Computed values

* GaAlAs2 [F-43m]: PET-MAD-S 1.6 (machine-learned potential) ΔHf -0.53 eV/atom
* lead cadmium selenide PbCdSe2 [P-6m2]: MACE-MPA-0 (machine-learned potential) (remark: doubtful: it includes the strain energy of another functional's geometry) ΔHf -0.38 eV/atom
* Cs2HfF6 [P-3m1]: PET-MAD-S 1.6 (machine-learned potential) ΔHf -3.74 eV/atom
* tantalum niobium carbide TaNbC [P3m1]: DFT (PBEsol) (remark: doubtful: it includes the strain energy of another functional's geometry) ΔHf -0.60 eV/atom
* Sn2CuO3 [P4/nmm]: SevenNet-l3i5 (machine-learned potential) (remark: doubtful: it includes the strain energy of another functional's geometry) ΔHf -1.01 eV/atom
* Sc3BBi [Pm-3m]: DFT (PBEsol) ΔHf -0.62 eV/atom
* iron silver fluoride Fe2AgF6 [P4_2nm]: PBE+U ΔHf -2.30 eV/atom
* barium manganese antimonide BaMn4Sb12 [Im-3]: DFT (PBE) ΔHf -0.13 eV/atom